First-principles data

Al8 As7 Sb1 (Pm), neutral Sb on the As site (site 6 of 7), 32-atom supercell, referenced to the pure elements by r²SCAN → E_f 1.02 eV
Ni1 Ru1 Si4(101) surface (P4/mmm), t_film = 6.4 Å by PBEsol → vacuum work function 5.06 eV
1T-nickel ditelluride (P3̄m1) by PBEsol → a-axis length 3.828 Å, lattice constant c 5.151 Å [measured: a = 3.869, c = 5.308 Å (melonite, cadmium iodide type)]
CoNiAl2 (P21), (001) surface, 9.1 Å film by PBE (remark: doubtful: it includes the strain energy of another functional's geometry) → surface energy per unit area 2.47 J/m^2